Q: What does DFT (r2SCAN) give for orthorhombic ZrTi₃N₄ (Cmmm, no. 65)?
A: The cell volume per atom is 10.2 Å^3/atom.